First-principles data

| Compound | Space group | experimental value | Theory | Result |
|---|---|---|---|---|
| KTiO(BO3) | P3c1, no. 158 | - | DFT-r2SCAN | density 2.94 g cm⁻³; cohesive energy (E_coh) 6.10 eV per atom |
| gallium(II) sulfide | C2/m, no. 12 | GaS (hexagonal, P63/mmc): density 3.8 g/cm³ (298 K) | r²SCAN+rVV10 | density 3.88 g cm⁻³; cohesive energy (E_coh) 3.79 eV per atom |
| dicesium disulfide | Pbam, no. 55 | Cs2S2 (Immm): density 3.83 g/cm³ | r²SCAN+rVV10 | density 4.07 g cm⁻³; cohesive energy (E_coh) 3.09 eV per atom |
| TaSiSb | P4/nmm, no. 129 | - | DFT-r2SCAN | density 10.06 g cm⁻³; decomposition energy (negative if stable) 71 meV/atom; cohesive energy (E_coh) 5.34 eV per atom; density of states at the Fermi energy 0.20 per eV per atom |